DFT results

r²SCAN gives the (102) face of silver copper aluminum sulfide AgCuAl2S4 (space group I-42m) a surface energy σ of 0.5 J m⁻². r²SCAN gives the (001) perovskite GaPrO3 surface a surface energy σ of 1.5 J m⁻². r²SCAN gives the (101) face of titanium germanide Ti2Ge3 (space group Cmce) a surface energy σ of 1.2 J m⁻². r²SCAN gives the (0001) intermetallic Ni3Ir2 surface (space group R-3m) a surface energy σ of 2.1 J m⁻². r2SCAN+rVV10 predicts that the (20-21) surface of NiAs-type VP (space group P63/mmc) has a surface energy σ of 2.2 J m⁻². r²SCAN gives the (201) face of lithium cadmium oxide Li2Cd2O3 (space group C2/m) a surface energy σ of 0.5 J m⁻². r²SCAN gives the (11-24) intermetallic CaCuBi surface (space group P63/mmc) a surface energy σ of 0.7 J m⁻². r²SCAN gives the (11-21) face of strontium rhodium arsenide SrRh6As4 (space group P-6m2) a surface energy σ of 1.3 J m⁻². r2SCAN+rVV10 gives the (0001) HfSeS surface (space group P3m1) a surface energy σ of 0.2 J m⁻². r²SCAN gives the (010) face of strontium cerium oxide SrCeO3 (space group Pnma) a surface energy σ of 0.9 J m⁻². PBEsol predicts that the (111) surface of Ti2CuGa (space group P4/mmm) has a surface energy σ of 1.9 J m⁻². r²SCAN predicts that the (100) surface of SrAg8Al4 (space group I4/mmm) has a surface energy σ of 1.0 J m⁻². r2SCAN+rVV10 gives the (110) face of barium scandium oxide Ba2Sc2O5 (space group Pbam) a surface energy σ of 1.0 J m⁻². RPBE gives the (02-21) intermetallic CoAuSn2 surface (space group P-3m1) (no spin) a surface energy σ of 0.8 J m⁻². r²SCAN gives the (111) intermetallic WRu2Be surface (space group Fm-3m) a surface energy σ of 3.4 J m⁻². r²SCAN gives the (10-1) surface of K4SnO4 (space group P-1) a surface energy σ of 0.4 J m⁻². PBEsol predicts that the (001) surface of Ti2CuSb3 (space group P-4m2) has a surface energy σ of 0.8 J m⁻². r²SCAN predicts that the (101) Bi4O9B2 surface (space group P21/c) has a surface energy σ of 0.5 J m⁻². r²SCAN gives the (10-2) face of cobalt nickel silicide CoNi3Si4 (space group P21/m) (no spin) a surface energy σ of 2.2 J m⁻². r2SCAN+U gives the (100) face of calcium manganese oxide CaMnO3 (space group Pnma) a surface energy σ of 1.4 J m⁻². r2SCAN+rVV10 gives the (110) SnZn2GeN4 surface (space group Pc) (remark: may be polar) a surface energy σ of 1.9 J m⁻². r2SCAN+U gives the (10-1-2) Cr8InY7Te8O48 surface (space group P-1) (remark: may be polar) a surface energy σ of 1.3 J m⁻². r²SCAN gives the (010) face of potassium sodium magnesium oxide KNaMg3O4 (space group Cm) a surface energy σ of 1.1 J m⁻². r²SCAN gives the (011) BaB4S7 surface (space group Pmn21) (remark: may be polar) a surface energy σ of 0.5 J m⁻².